Simulation summary

| formula | space group | case | method | remark | ΔHf [eV atom⁻¹] | experiment |
|---|---|---|---|---|---|---|
| Ga5Al2Sb7 | I-4m2 | - | PBEsol | - | -0.11 | - |
| VSn3SSe7 | Pm, no. 6 | ultrathin sheet, 1L nanosheet | r²SCAN+D3(BJ) | - | -0.44 | - |
| Hf2PtSe4TeS | Cm, no. 8 | - | PET-OMat-S+D3(BJ) (machine-learned potential) | - | -0.98 | - |
| MgCu2GeSe4 | I-42m, no. 121 | - | r²SCAN+D3(BJ) | - | -0.56 | - |
| CrMo3Fe2 | Amm2, no. 38 | - | r²SCAN | doubtful | 0.18 | - |
| Zn2SiO4-V | Imma | - | LDA | doubtful: it includes the strain energy of another functional's geometry | -2.29 | Zn2SiO4 (R-3): formation enthalpy = -1636.7 kJ/mol (298 K) |
| Ga4N2PAs | Cm, no. 8 | - | MACE-MPA-0 (machine-learned potential) | - | -0.17 | - |
| In6PSb5 | C2, no. 5 | - | LDA | doubtful: it includes the strain energy of another functional's geometry | -0.10 | - |
| NbW2Pt2Si6 | Cm, no. 8 | - | r²SCAN+SOC | - | -0.22 | - |
| InBiTe2 | R3m, no. 160 | - | r²SCAN+SOC | doubtful: it includes the strain energy of another functional's geometry | -0.20 | - |
| Ti5Ru4Cu | P4/m | - | HSE06 | doubtful: it includes the strain energy of another functional's geometry | -0.78 | - |
| Ir10NiPd | I4/mmm, no. 139 | - | PET-OMat-S (machine-learned potential) | - | 0.04 | - |
| SrCaIrPtSn4 | Amm2 | - | HSE06 | - | -0.71 | - |
| VMoSn3Te10 | Cm | - | MACE-MPA-0 (machine-learned potential) | - | -0.18 | - |
| Ti4RuAg | P4/mmm, no. 123 | - | mBEEF | doubtful: it includes the strain energy of another functional's geometry | -0.34 | - |
| FeCo2Ni | P3m1, no. 156 | - | r²SCAN | - | 0.02 | - |
| Pd5PtGe3 | Amm2 | - | PBEsol | - | -0.56 | - |
| Pb8S2TeSe5 | I4/mmm | - | PBEsol | - | -0.50 | - |
| HfZrNbS6 | P312, no. 149 | ultrathin sheet, 1L nanosheet | rVV10 | - | -1.38 | - |
| InNbO3 | R-3, no. 148 | ultrathin sheet, 1L nanosheet | r²SCAN | doubtful: it includes the strain energy of another functional's geometry | -2.29 | - |
| Zr3Ti3GeSi2 | P-62m, no. 189 | - | PBEsol | - | -0.83 | - |
| InCu3O2 | Ibam, no. 72 | - | OFR2 | doubtful: it includes the strain energy of another functional's geometry | -0.46 | - |
| Na5CuN2 | I4/mmm, no. 139 | - | PBEsol | - | 0.13 | - |
| ordered CaIrGa0.5Al0.5 | C2/c, no. 15 | - | SG4 | doubtful: it includes the strain energy of another functional's geometry | -0.52 | - |